* Re3 cluster adsorbed on graphene, no reaction with the surface: GGA-PBEsol (remark: the same calculation in r2SCAN+rVV10 missed its lab check; the flat form isn't level) energy of the heaped or upright form less the flat-lying form -0.90 eV
* Ti_4 cluster supported on a WS$_{2}$ monolayer, no reaction with the surface: GGA-PBEsol (remark: the same calculation in r2SCAN+rVV10 missed its lab check) energy of the heaped or upright form less the flat-lying form 0.22 eV
* Ru_6 cluster on the clean m-HfO$_{2}$(-111) surface, no reaction with the surface: GGA-PBEsol (remark: the same calculation in r2SCAN+rVV10 missed its lab check) energy of the heaped or upright form less the flat-lying form -1.76 eV
* cluster of 2 Zn atoms on the bare (0001) surface of α-Al$_{2}$O$_{3}$, no reaction with the surface: HSE06+D3(BJ)//r2SCAN+rVV10 (remark: the same calculation in r2SCAN+rVV10 missed its lab check; may include a change of the surface itself; a much lower form may have been missed) energy of the heaped or upright form less the flat-lying form 1.52 eV
* a 3-atom Mo cluster on α-cristobalite SiO2(101) with 2.4 OSiMe3 and 2.4 OH per nm², unreacted with the surface: GGA-PBEsol (remark: the same calculation in r2SCAN+rVV10 missed its lab check; may include a change of the surface itself; an atom lies within the surface; rests on an intact structure that is metastable against reacting with the surface; the program warned about an electronic state; the flat form isn't level) energy of the heaped or upright form less the flat-lying form -0.29 eV
* 2-atom Rh cluster on TiN(111), with a full layer of O in the places of the next N, and H on one O in three, no reaction with the surface: r2SCAN+rVV10 (remark: this method missed its lab check; rests on an intact structure that is metastable against reacting with the surface; an idealized termination) energy of the heaped or upright form less the flat-lying form 0.30 eV
* Sb6/H-Si(111), with one H on every top Si atom, no reaction with the surface: HSE06+D3(BJ)//r2SCAN+rVV10 (remark: the same calculation in r2SCAN+rVV10 missed its lab check; rests on an intact structure that is metastable against reacting with the surface; the flat form isn't level) energy of the heaped or upright form less the flat-lying form -2.06 eV
* a 5-atom Mn cluster on W(110), unreacted with the surface: RPBE (remark: the same calculation in r2SCAN+rVV10 missed its lab check) energy of the heaped or upright form less the flat-lying form 1.19 eV
* Pd_6 cluster supported on a WSe$_{2}$ monolayer, no reaction with the surface: rev-vdW-DF2 (remark: the same calculation in r2SCAN+rVV10 missed its lab check) energy of the heaped or upright form less the flat-lying form -0.43 eV
* a 6-atom Cu cluster on bare hexagonal La2O3(0001), unreacted with the surface: HSE06+D3(BJ)//r2SCAN+rVV10 (remark: the same calculation in r2SCAN+rVV10 missed its lab check) energy of the heaped or upright form less the flat-lying form 0.19 eV
* a 6-atom Ti cluster on bare GaN(10-10), unreacted with the surface: r2SCAN+rVV10 (remark: this method missed its lab check; a larger cell may hold a lower, longer shape; rests on an intact structure that is metastable against reacting with the surface) energy of the heaped or upright form less the flat-lying form -0.37 eV
* Au5/Al(111), no reaction with the surface: RPBE (remark: the same calculation in r2SCAN+rVV10 missed its lab check; a larger cell may hold a lower, longer shape) energy of the heaped or upright form less the flat-lying form 0.47 eV